Simulation summary

Crystal; Case; Method; Remark; Result
splitting of CH₂C(O)CHC(CH₂)O* into co-products CH₂C(CH)O* and CH₂CO* on the (111) face of nickel; -; optB88-vdW//rev-vdW-DF2; not checked against measurements; Δ_rE for separately adsorbed species 0.94 eV
loss of one H atom from adsorbed CH₃C(C)CH₂ to the Mo(110) surface, leaving CH₃C(C)CH* and H*; -; rev-vdW-DF2; not checked against measurements; Δ_rE for separately adsorbed species -0.52 eV
*HN(CH₃)₂ → *CH₃NHCH₂ + *H on CoSi₂(111) (Si-terminated); -; r2SCAN+rVV10//rev-vdW-DF2; not checked against measurements; Δ_rE for separately adsorbed species 0.24 eV
the reaction SiFI* → SiI* + F* on Si-terminated Mo3Si(110); -; RPBE//rev-vdW-DF2; not checked against measurements; Δ_rE for separately adsorbed species 0.01 eV
AlN(0001) slab in which three of every four top aluminum atoms carry NH₂ and the fourth carries NH₃; reaction N-H* + MoCp2H2 → N-MoH(C5H5)2* + H2 (MoCp2H2 = bis(cyclopentadienyl)dihydridomolybdenum), supercell area of 1.00 nm²; optB88-vdW//r2SCAN+rVV10; "not checked against measurements; other bonds change too; the polar slab has an unscreened field"; reaction energy from the separated reactants to the separated products 1.41 eV
surface reaction CCHCH₂CHCCH₂CH₂CHO* + O* ⟶ CCHCH₂CCCH₂CH₂CHO* + OH* on the Ru(0001) slab; -; RPBE//rev-vdW-DF2; not checked against measurements; Δ_rE for separately adsorbed species -0.10 eV
SiClN(CH₃)₂* -> SiN(CH₃)₂* + Cl* on RhSi(011) with the MnP structure, Si-terminated, in the b < a < c setting; -; r2SCAN+rVV10//rev-vdW-DF2; not checked against measurements; Δ_rE for separately adsorbed species 0.45 eV
*Al(CH₃)F₂ → *Al(CH₃)F + *F on RuAl(100) (Al-terminated); -; rev-vdW-DF2; this method puts whole depositions too far uphill; Δ_rE for separately adsorbed species 0.83 eV
elementary step PtI₂* → PtI* + I* on the Si-terminated (011) surface of PtSi (axes b < a < c); -; rev-vdW-DF2; this method puts whole depositions too far uphill; Δ_rE for separately adsorbed species -0.06 eV
conversion of Al(CH₃CH(CH₂)CH₃)F(ad) to AlF(ad) + CH₃CH(CH₂)CH₃(ad) on the mixed Al/Rh termination of RhAl(110); -; optB88-vdW//rev-vdW-DF2; this method puts whole depositions too far uphill; Δ_rE for separately adsorbed species 0.22 eV
Ti(CH₃)Br₃* decomposition to TiBr₃* + CH₃* on an Al-terminated γ-TiAl(110) slab; -; RPBE//rev-vdW-DF2; "this method puts whole depositions too far uphill; may include the slab's own magnetism"; Δ_rE for separately adsorbed species 0.06 eV
splitting of the adsorbed aluminum acetylacetonate complex Al(acac)I2 into surface-bound Al(acac)I and I species on NiAl(110) terminated by a mixed Al–Ni plane; acac: acetylacetonate; r2SCAN+rVV10//rev-vdW-DF2; this method puts whole depositions too far uphill; Δ_rE for separately adsorbed species -0.91 eV
bond scission step SiCl₃OC(CH₃)(CHC(CH₃)(O))* → SiCl₂OC(CH₃)(CHC(CH₃)(O))* + Cl* on the Ru/Si termination of CsCl-type RuSi(110); -; optB88-vdW//rev-vdW-DF2; "not checked against measurements; a lower, chelated state may have been missed"; Δ_rE for separately adsorbed species -0.73 eV
the reaction MoCp2* → Mo(Cp)* + (Cp)* on Mo/N-terminated β-Mo2N(001); -; optB88-vdW//rev-vdW-DF2; this method puts whole depositions too far uphill; Δ_rE for separately adsorbed species -0.02 eV
methylated a-SiO₂ representing SiOCH, with surface densities of 2.8 nm⁻² for Si-CH₃ and 1.4 nm⁻² for OH; "reaction BuCCH → C6H9* + H* (by C-H scission, opening one of the surface's Si-O bonds; BuCCH = 1-hexyne), supercell area of 1.45 nm²"; optB88-vdW//r2SCAN+rVV10; "not checked against measurements; one patch of a glass that a learned potential made; the slab may have a lower form"; reaction energy from the separated reactants to the adsorbed products, with the surface annealed -0.54 eV
SiBr₂Cl₂* → SiBr₂Cl* + Cl* on the Si-terminated C54-TiSi₂(111) surface; -; RPBE//rev-vdW-DF2; not checked against measurements; Δ_rE for separately adsorbed species -0.36 eV
amorphous organosilicate dielectric (SiCOH) averaging 0.33 methyl groups per silicon atom (simulated as Si₃₀C₁₀O₅₅H₃₀); reaction Si-O + HF → Si-F + H-O of one molecule with one Si-O bond, site selected as typical, Si–O distance 1.62 Å, first shell of 4 O for the attacked Si and 2 Si for the leaving O, Si–O–Si = 132°; r2SCAN+rVV10; "this method missed its lab check on reaction energies; the glass is a bond-switching model"; ΔE_r with respect to the isolated gas molecule and the empty glass host (exothermic if < 0) -0.19 eV
elementary step TiF* → Ti* + F* on the (0001) surface of Ti₅Si₃ with mixed Si/Ti termination; -; r2SCAN+rVV10//rev-vdW-DF2; "this method puts whole depositions too far uphill; run without spin, with rev-vdW-DF2's change with spin added; the program warned about an electronic state"; Δ_rE for separately adsorbed species -0.30 eV
cyclo[CH(O)CH₂CHCHCHCH]* + * → cyclo[CH(O)CHCHCHCHCH]* + H* over Rh(111); -; RPBE//rev-vdW-DF2; not checked against measurements; Δ_rE for separately adsorbed species -0.40 eV
amorphous Si3N4 with 4.3 NH2 and 4.3 NH per nm²; "reaction N-H* + MoO2Cl2 → N-MoO2Cl* + HCl at a full inhibitor layer of butyltrihydroxysilane (bound by Si(nBu)(OH)3 + NH2* → SiC4H11O3* + NH3; 3.4 per nm²), 1.16 nm² cell"; HSE06-D3(BJ)//r2SCAN+rVV10; "not checked against measurements; its edge-sharing tetrahedra may be unusually reactive; one patch of a glass that a learned potential made; other bonds change too; the separated products may be too high; the slab has a lower form"; reaction energy from the separated reactants to the separated products 1.28 eV
Si(100)-(2×1) passivated with one Cl per dimer atom (two per dimer); etch step (*Si)2(*SiCl)SiCl → the surface without it + SiCl2(g) (SiCl2 leaving, with its neighbour's Cl), cell area 1.18 nm²; HSE06-D3(BJ)//r2SCAN+rVV10; "not checked against measurements; for the first to leave a perfect terrace"; ΔE_rxn (to adsorbed products) 4.98 eV
Si₄O₅N₂ (amorphous); reaction Si-O + NH3 → Si-NH2 + H-O of one molecule with one Si-O bond, representative scissile bond of 1.61 Å, attacked Si center bearing 3 O and 1 N, departing O 2-fold coordinated by Si with a bond angle of 131°; r2SCAN on r2SCAN+rVV10 geometries; "the same calculation in r2SCAN+rVV10 missed its lab check on reaction energies; a learned potential made the glass; the attacked bond doesn't fully break"; ΔE_r with respect to the isolated gas molecule and the empty glass host (exothermic if < 0) 1.93 eV
the reaction Si2H6* → 2 SiH3* on Ir(111) precovered with 1.9 acac per nm²; 1.61 nm² cell, acac: acetylacetonate; rev-vdW-DF2; "not checked against measurements; an adsorbed state may be short-lived; only a state on top of the layer, and a chemisorbed one may have been missed; it may split as it lands; a bond is so stretched that an adsorbate may be little more than its pieces"; Δ_rE for separately adsorbed species -3.85 eV
H loss from adsorbed cyclo[CH(SiH₃)CHCHCHCH] to give adsorbed cyclo[CH(SiH₂)CHCHCHCH] and adsorbed H on Sc/Si-terminated ScSi(010) (axes ordered c < a < b); -; RPBE//rev-vdW-DF2; "not checked against measurements; the program warned about an electronic state"; Δ_rE for separately adsorbed species -0.20 eV
the reaction Al(N(CH3)2)Cl* → Al(N(CH3)2)* + Cl* on Al-terminated Al3Ti(110); -; optB88-vdW//rev-vdW-DF2; this method puts whole depositions too far uphill; Δ_rE for separately adsorbed species 0.93 eV
uncovered (110) surface of TiO₂ in the rutile structure; ligand transfer O* + CCl4 → O-CCl3* + Cl*, which hands Cl to a top Ti atom (originally bonded to 5 O), cell area 1.15 nm²; r2SCAN+rVV10; "not checked against measurements; other bonds change too; sensitive to the slab's thickness"; reaction energy with the separated reactants as the zero of energy -2.71 eV
fragmentation SiCl₃N(CH₃)₂(a) → N(CH₃)₂(a) + SiCl₃(a) on (210)-oriented TiSi with silicon termination (axis convention b < c < a); -; rev-vdW-DF2; not checked against measurements; Δ_rE for separately adsorbed species -1.00 eV
CHC* → C2* + H* on Al/Ir-terminated IrAl(110); -; RPBE//rev-vdW-DF2; not checked against measurements; Δ_rE for separately adsorbed species 0.08 eV
the reaction CHOH* → COH* + H* on Si-terminated NiSi2(111); -; rev-vdW-DF2; not checked against measurements; Δ_rE for separately adsorbed species 0.65 eV
Si₀.₅Ge₀.₅(100)-(2×1), with one F on each dimer atom; etch step (*Si)2(*SiF)GeF → the surface without it + GeF2(g) (GeF2 leaving, with its neighbour's F), initial bond lengths at one Ge site: Ge–F 1.74 Å, Ge–Si 2.40, 2.41, 2.46 Å, cell area 1.22 nm²; r2SCAN+rVV10; "not checked against measurements; one random arrangement of the alloy"; reaction energy to the separated products, at the best site found 4.88 eV
a-Al₂O₃ with a surface OH coverage of 7.2 per nm²; "reaction [C6H6N]* + GaMe3 → Me* + [C6H6N]GaMe2 (GaMe3 = trimethylgallium) at a full inhibitor layer of aniline (bound by aniline + OH* → C6H6N* + H2O; 4.5 per nm²), less one molecule per cell,, supercell area of 1.11 nm²"; r2SCAN+rVV10; "not checked against measurements; one patch of a glass that a learned potential made; the slab has a lower form"; "reaction energy to the adsorbed products, relative to the separated reactants 0.33 eV; reaction energy from the separated reactants to the separated products 0.70 eV"
LaAlO₃ (amorphous); reaction La-O + NH3 → La-NH2 + H-O of one molecule with one La-O bond, for one 2.79 Å bond chosen for a low-energy transition state, attacked La bonded to 6 O, leaving O bonded to 4 La at 87°, 127° and 130° to that bond; r2SCAN on r2SCAN+rVV10 geometries; "the same calculation in r2SCAN+rVV10 missed its lab check on reaction energies; a learned potential made the glass; other bonds change too; the search is unsure in glasses with a metal; the attacked bond doesn't fully break"; ΔE_r with respect to the isolated gas molecule and the empty glass host (exothermic if < 0) -0.20 eV